Calculated properties

Within DFT (LDA), Zr₂ZnIn(100) surface (I4/mmm) (thickness t = 4.3 Å) is found to have a computed energy gap of 0.0 eV.
Within HSEsol, CaPb₄S₅(001) surface (Immm) (thickness t = 10.4 Å) is found to have a computed energy gap of 1.2 eV.
Mg₂Au₃Bi(101) surface (P4/mmm) (thickness t = 15.8 Å) was studied in optB88-vdW, where its computed energy gap equals 0.0 eV.
CsClF₆(112̄0) surface (R3̄) (thickness t = 7.9 Å) was studied in DFT-HSE06, where its computed energy gap equals 4.9 eV.